gaseous RuCp(SiH3)(CO)2, name: dicarbonyl(cyclopentadienyl)(silyl)ruthenium / ωB97X-D3(BJ) / Cp–Ru–Si bond angle 118 °